1. Sc4Mg3Pt [P4/mmm]: r²SCAN bulk modulus B_0 62 GPa
2. TiCo2Zn [Fm-3m]: r²SCAN bulk modulus B_0 147 GPa
3. VWIr6 [P-6m2]: r²SCAN bulk modulus B_0 366 GPa
4. SrNiP [P213]: r²SCAN bulk modulus B_0 84 GPa
5. W2IrB2 [P4/mbm]: r²SCAN bulk modulus B_0 358 GPa
6. CuSeO3 [P21/c]: r²SCAN bulk modulus B_0 46 GPa
7. G-phase Nb6Co16Ge7: r²SCAN bulk modulus B_0 208 GPa
8. V3O5F [Pm]: r2SCAN+U bulk modulus B_0 203 GPa
9. TbTiGe [P4/nmm]: r²SCAN bulk modulus B_0 91 GPa
10. SrCa2RhO6 [P21/c]: r²SCAN bulk modulus B_0 106 GPa
11. CuMnFeO4 [P4122]: r2SCAN+U bulk modulus B_0 169 GPa
12. LaPdPtIn [P-6m2]: r²SCAN bulk modulus B_0 98 GPa
13. AgSO4 [I-4]: r²SCAN bulk modulus B_0 30 GPa
14. Sc3Ru3GaGe2 [P-62m]: r²SCAN bulk modulus B_0 158 GPa
15. C6H6N4O8 [P-1]: r2SCAN+rVV10 bulk modulus B_0 18 GPa
16. YAgSn2Se4 [P2/m]: r2SCAN+rVV10 bulk modulus B_0 62 GPa
17. Zr3NiIr2InGa2 [Amm2]: r²SCAN bulk modulus B_0 161 GPa
18. Sr7Mn4O15 [P21/c]: r2SCAN+U bulk modulus B_0 117 GPa
19. SrMg5Zn2 [Immm]: r²SCAN bulk modulus B_0 38 GPa
20. Mn3FeN4 [I-42m]: r²SCAN bulk modulus B_0 154 GPa
21. CaLaY2Te4 [P2/m]: r2SCAN+rVV10 bulk modulus B_0 59 GPa
22. YMg2CBi [P4/mmm]: r²SCAN bulk modulus B_0 78 GPa
23. La3Pd4Si2 [C2/m]: r²SCAN bulk modulus B_0 84 GPa
24. MoO2(TeO3) [P21/c]: r2SCAN+rVV10 bulk modulus B_0 39 GPa
25. Y4Ni3Sn [Pmm2]: r²SCAN bulk modulus B_0 74 GPa
26. La4SnSe2S [Imma]: r2SCAN+rVV10 bulk modulus B_0 68 GPa
27. SrCu2Si [P63/mmc]: r²SCAN bulk modulus B_0 71 GPa
28. CoAuZn5 [P4/mmm]: r²SCAN bulk modulus B_0 107 GPa
29. RbCrO3Cl [P21/c]: r²SCAN bulk modulus B_0 16 GPa
30. ZrTiAs2Te2 [Imm2]: r²SCAN bulk modulus B_0 82 GPa
31. Zr2CuGe2 [C2/m]: r²SCAN bulk modulus B_0 141 GPa
32. Ba2InRhO6 [Fm-3m]: r²SCAN bulk modulus B_0 153 GPa